Simulation summary

With ωB97M-V//ωB97X-D3(BJ), we obtain for the gas-phase ligand exchange Al(CH3CH(CH3)O)(CH3)2 + SiCl(CH3)3 → Al(CH3CH(CH3)O)(CH3)Cl + Si(CH3)4 (remark: not checked against measurements) an activation enthalpy at 298 K (from separated reactants, singlet path) of 80.0 kJ/mol. Calculations on the gas-phase protolysis W(CH3O)Cl5 + CH3OH → W(CH3O)2Cl4 + HCl with r2SCAN-D4//ωB97X-D3(BJ) (ωB97X-V for some structures) (remark: the same calculation in ωB97M-V missed its lab check on activation energies; part of the path wasn't followed, so the barrier may be higher) yield an activation enthalpy at 298 K (from separated reactants, singlet path) of 53.3 kJ/mol. With PBE0-D3(BJ)//ωB97X-D3(BJ), we obtain for the gas-phase oxidative-addition pathway from Pt(CH3)2(CO) + CH3OH to PtH(CH3O)(CH3)2(CO) (remark: the same calculation in ωB97M-V missed its lab check on activation energies) an activation enthalpy at 298 K (from separated reactants, singlet path) of 102.2 kJ/mol. Calculations on the protonolysis reaction Al(CH3)Cl2(g) + HCl(g) → AlCl3(g) + CH4(g) with PW6B95-D3(BJ)//ωB97X-D3(BJ) (remark: the same calculation in ωB97M-V missed its lab check on activation energies) yield an activation enthalpy at 298 K (from separated reactants, singlet path) of 10.3 kJ/mol. Calculations on the gas-phase oxidative-addition pathway from RhCl3 + H2S to RhH(SH)Cl3 with CCSD(T)//ωB97X-D3(BJ) (remark: the same calculation in ωB97M-V missed its lab check on activation energies; a ground state's spin is unsure; a large T1 diagnostic; its basis overbinds saddles with such heavy atoms, so the barrier is probably too low) yield an activation enthalpy at 298 K (from separated reactants, triplet path) of 5.6 kJ/mol. With ωB97M-V//ωB97X-D3(BJ), we obtain for the protonolysis reaction BBr3(g) + CH3CH(CH3)OH(g) → BBr2OCH(CH3)2(g) + HBr(g) (remark: this method missed its lab check on activation energies) an activation enthalpy at 298 K (from separated reactants, singlet path) of -1.8 kJ/mol. With ωB97M-V//ωB97X-D3(BJ), we obtain for the protonolysis reaction TaH2(CH3O)3(g) + H2(g) → TaH3(CH3O)2(g) + CH3OH(g) (remark: this method missed its lab check on activation energies; the saddle lies below the separated products) an activation enthalpy at 298 K (from separated reactants, singlet path) of 108.8 kJ/mol. With PW6B95-D3(BJ)//ωB97X-D3(BJ), we obtain for the gas-phase ligand-exchange reaction SiF4 + SiCl4 → SiClF3 + SiCl3F (remark: not checked against measurements) an activation enthalpy at 298 K (from separated reactants, singlet path) of 164.1 kJ/mol. Calculations on the gas-phase protolysis WH2Cp2 + CH3C(O)OH → WH(CH3C(O)O)Cp2 + H2 with ωB97M-V//ωB97X-D3(BJ) (remark: this method missed its lab check on activation energies) yield an activation enthalpy at 298 K (from separated reactants, singlet path) of 155.4 kJ/mol. Calculations on the gas-phase oxidative addition Rh(Me-amd)(CO)2 + HI → RhH(Me-amd)I(CO)2 (Me-amd: N,N'-dimethylacetamidinate) with PW6B95-D3(BJ)//ωB97X-D3(BJ) (remark: the same calculation in ωB97M-V missed its lab check on activation energies) yield an activation enthalpy at 298 K (from separated reactants, singlet path) of 10.2 kJ/mol. Calculations on the protonolysis reaction GeH3OH(g) + H2O(g) → GeH2(OH)2(g) + H2(g) with CCSD(T)//ωB97X-D3(BJ) (remark: the same calculation in ωB97M-V missed its lab check on activation energies; its basis overbinds saddles with such heavy atoms, so the barrier is probably too low) yield an activation enthalpy at 298 K (from separated reactants, singlet path) of 167.4 kJ/mol. With PW6B95-D3(BJ)//ωB97X-D3(BJ), we obtain for the protonolysis reaction Rh(CH3O)2F4(g) + CH3OH(g) → Rh(CH3O)3F3(g) + HF(g) (remark: the same calculation in ωB97M-V missed its lab check on activation energies) an activation enthalpy at 298 K (from separated reactants, quartet path) of 31.9 kJ/mol. Calculations on the gas-phase protolysis TiCl4 + PH3 → Ti(PH2)Cl3 + HCl with PW6B95-D3(BJ)//ωB97X-D3(BJ) (remark: the same calculation in ωB97M-V missed its lab check on activation energies) yield an activation enthalpy at 298 K (from separated reactants, singlet path) of 146.2 kJ/mol. Calculations on the gas-phase ligand-exchange reaction RuOF4 + TiCl4 → RuOClF3 + TiCl3F with CCSD(T)//ωB97X-D3(BJ) (remark: not checked against measurements; its basis overbinds saddles with such heavy atoms, so the barrier is probably too low) yield an activation enthalpy at 298 K (from separated reactants, singlet path) of 5.4 kJ/mol. With PW6B95-D3(BJ)//ωB97X-D3(BJ), we obtain for the vapor-phase conversion of SiH(CH3)3 and CF3 into Si(CH3)3 and CHF3 by an abstraction mechanism (remark: the same calculation in ωB97M-V missed its lab check on activation energies) an activation enthalpy at 298 K (from separated reactants, doublet path) of 8.7 kJ/mol. Calculations on the vapor-phase conversion of SiH2Cl2 and GeH3 into SiH2Cl and GeH3Cl by an abstraction mechanism with PBE0-D3(BJ)//ωB97X-D3(BJ) (remark: the same calculation in ωB97M-V missed its lab check on activation energies) yield an activation enthalpy at 298 K (from separated reactants, doublet path) of 73.2 kJ/mol. Calculations on the gas-phase oxidative addition IrCl(CO)3 + SiH2Cl2 → IrH(SiHCl2)Cl(CO)3 with r2SCAN-D4//ωB97X-D3(BJ) (remark: the same calculation in ωB97M-V missed its lab check on activation energies) yield an activation enthalpy at 298 K (from separated reactants, singlet path) of 9.6 kJ/mol. Calculations on the gas-phase abstraction Ni(tmeda)Cl2 + NH2 → Ni(CH3N(CH2)CH2CH2N(CH3)CH3)Cl2 + NH3 (tmeda: tetramethylethylenediamine) with ωB97M-V//ωB97X-D3(BJ) (ωB97X-V for some structures) (remark: this method missed its lab check on activation energies; spin-contaminated) yield an activation enthalpy at 298 K (from separated reactants, doublet path) of 47.9 kJ/mol. With PW6B95-D3(BJ)//ωB97X-D3(BJ) (ωB97X-V for some structures), we obtain for the gas-phase ligand-exchange reaction RuCl4 + Si2H6 → RuHCl3 + SiH3SiH2Cl (remark: not checked against measurements; a ground state's spin is unsure; a lower saddle may exist) an activation enthalpy at 298 K (from separated reactants, singlet path) of 50.0 kJ/mol. Calculations on the gas-phase protolysis NbCp(CO)4 + HI → NbI(CO)4 + CpH with ωB97M-V//ωB97X-D3(BJ) (remark: this method missed its lab check on activation energies) yield an activation enthalpy at 298 K (from separated reactants, singlet path) of 119.0 kJ/mol. Calculations on the gas-phase ligand-exchange reaction GaH(CH3)2 + SiH4 → GaH2(CH3) + SiH3CH3 with PW6B95-D3(BJ)//ωB97X-D3(BJ) (remark: not checked against measurements) yield an activation enthalpy at 298 K (from separated reactants, singlet path) of 107.1 kJ/mol. With r2SCAN-D4//ωB97X-D3(BJ), we obtain for the gas-phase silylation VOCl3 + Si2Cl6 → VO(SiCl3)Cl2 + SiCl4 (remark: not checked against measurements) an activation enthalpy at 298 K (from separated reactants, singlet path) of 226.8 kJ/mol. With r2SCAN-D4//ωB97X-D3(BJ), we obtain for the gas-phase ligand-exchange reaction ZrH2Cl2 + SiH4 → ZrH3Cl + SiH3Cl (remark: not checked against measurements; the saddle lies below the separated products) an activation enthalpy at 298 K (from separated reactants, singlet path) of 92.8 kJ/mol. Calculations on the protonolysis reaction GeCl3F(g) + HF(g) → GeCl2F2(g) + HCl(g) with PW6B95-D3(BJ)//ωB97X-D3(BJ) (remark: the same calculation in ωB97M-V missed its lab check on activation energies) yield an activation enthalpy at 298 K (from separated reactants, singlet path) of 97.0 kJ/mol. With ωB97M-V//ωB97X-D3(BJ), we obtain for the protonolysis reaction GeH4(g) + CH3C(O)OH(g) → GeH3OC(CH3)(O)(g) + H2(g) (remark: this method missed its lab check on activation energies) an activation enthalpy at 298 K (from separated reactants, singlet path) of 149.4 kJ/mol. With r2SCAN-D4//ωB97X-D3(BJ), we obtain for the isolated-molecule (gas-phase) reaction Al(CH3CH(CH3)O)(CH3)2 + CH3CH2OH → Al(CH3CH2O)(CH3)2 + CH3CH(CH3)OH (remark: the same calculation in ωB97M-V missed its lab check on activation energies; the saddle lies below the separated products) an activation enthalpy at 298 K (from separated reactants, singlet path) of -77.6 kJ/mol. With r2SCAN-D4//ωB97X-D3(BJ), we obtain for the gas-phase ligand exchange ZrHF3 + SiH4 → ZrH2F2 + SiH3F (remark: not checked against measurements; the saddle lies below the separated products) an activation enthalpy at 298 K (from separated reactants, singlet path) of 89.2 kJ/mol. Calculations on the gas-phase protolysis Rh(CH3O)2Cl + CH3OH → Rh(CH3O)3 + HCl with r2SCAN-D4//ωB97X-D3(BJ) (remark: the same calculation in ωB97M-V missed its lab check on activation energies; the saddle lies below the separated products) yield an activation enthalpy at 298 K (from separated reactants, singlet path) of 34.4 kJ/mol. With CCSD(T)//ωB97X-D3(BJ), we obtain for the gas-phase protolysis BCl(CH3)2 + HCl → BCl2CH3 + CH4 (remark: the same calculation in ωB97M-V missed its lab check on activation energies) an activation enthalpy at 298 K (from separated reactants, singlet path) of 110.0 kJ/mol. Calculations on the gas-phase reaction Hf(MeCp)2(CH3)2 + SiH(NH2)3 → HfH(MeCp)2(CH3) + Si(CH3)(NH2)3 (second reactant: a molecular model of a hydride on nitride; surface modeled: silicon nitride) with PBE0-D3(BJ)//ωB97X-D3(BJ) (remark: not checked against measurements) yield an activation enthalpy at 298 K (from separated reactants, singlet path) of 61.0 kJ/mol. With ωB97M-V//ωB97X-D3(BJ), we obtain for the gas-phase abstraction Pt(MeCp)(CH3)3 + CF3 → Pt(cyclo[C(CH2)CHCHCHCH])(CH3)3 + CHF3 (remark: this method missed its lab check on activation energies) an activation enthalpy at 298 K (from separated reactants, doublet path) of 26.8 kJ/mol. Calculations on the gas-phase protolysis Sc(MeCp)3 + N2H4 → Sc(NH2NH)(MeCp)2 + MeCpH (MeCpH: 1-methylcyclopentadiene) with PW6B95-D3(BJ)//ωB97X-D3(BJ) (remark: the same calculation in ωB97M-V missed its lab check on activation energies) yield an activation enthalpy at 298 K (from separated reactants, singlet path) of 24.2 kJ/mol.